Calculated properties

- Al₇Te₁₀ (space group #155), +1% isotropic strain within the (101̄0) plane: PBE+D3(BJ) calculated lowest direct band-gap energy E_dir 1.478 eV
- 4H-SiC, -2.4% isotropic strain within the (0001) plane: GW (G0W0@PBE) calculated lowest direct band-gap energy E_dir 4.232 eV [measured: unstrained SiC (3C, F-43m): smallest direct gap = 6.0 eV (298 K)]
- WMoTe₄ (space group #187): rVV10 calculated lowest direct band-gap energy E_dir 0.818 eV
- LaI₃ (space group #176): hybrid DFT (HSE06) calculated lowest direct band-gap energy E_dir 3.085 eV
- SrPbTi2O6 (space group I4mm), +1.5% uniaxial strain along [100]: hybrid DFT (HSE06) calculated lowest direct band-gap energy E_dir 3.544 eV
- hexagonal CdS, +2% biaxial strain in (0001), no Poisson relaxation: HSE06@PBE calculated lowest direct band-gap energy E_dir 2.017 eV [measured: unstrained CdS (hexagonal, P63mc): band gap = 2.42 eV]
- CdZnSeTe (space group #160), +1.5% uniaxial deformation along [11̄00]: DFT-LDA calculated lowest direct band-gap energy E_dir 0.556 eV
- Pb₂HfTiO₆ (space group #225), +1.5% isotropic strain within the (001) plane: PBE+U calculated lowest direct band-gap energy E_dir 2.336 eV